First-principles data

| compound | system | theory | remark | result |
|---|---|---|---|---|
| transition state for the protolysis reaction Ga(CH3)3 + CH3CH(CH3)OH → Ga(CH3CH(CH3)O)(CH3)2 + CH4 in the gas phase | on the singlet potential energy surface | ωB97X-D3(BJ) | - | Ga···C separation in the bond undergoing cleavage 2.22 Å; Ga-C Mayer bond order (breaking bond) 0.56; H···O separation in the bond undergoing cleavage 1.22 Å; H-O Mayer bond order (breaking bond) 0.43; d(Ga–O) of the forming bond 2.00 Å; BO_Mayer(Ga–O) of the forming bond 0.51 |
| amorphous InGaZnO_x (In/Ga/Zn molar ratio 2/1/3) | Ga atom (neighbours O at 1.82, 1.84, 1.86 and 1.89 Å; nearest metal Zn at 2.94 Å), non-defective cell, melt-quench realization 3 | HSE06 ΔSCF on r²SCAN geometries | not checked against measurements; a learned potential made the glass | Ga 2p binding energy relative to the average for gallium in the defect-free film 0.33 eV |
| corundum (alumina) | Tc replacing Al, charge +1, spin 3/2, about C3 symmetry, nucleus: Al with 6 O at 1.85 to 1.98 Å, 3.52 Å from the atom with the most spin, mean of 3 alike | r²SCAN on HSE06 geometries | - | ²⁷Al C_Q -1.50 MHz; ∫(ρ↑ − ρ↓) dV over the atom's Voronoi cell 0.003 electrons |
| the reaction ZrCpCl3* + H* → ZrCpCl2* + HCl* on Si-terminated ZrSi2(021) (axes c < a < b) | - | rev-vdW-DF2 | this method puts whole depositions too far uphill | reaction energy at infinite separation of the adsorbed species 0.96 eV |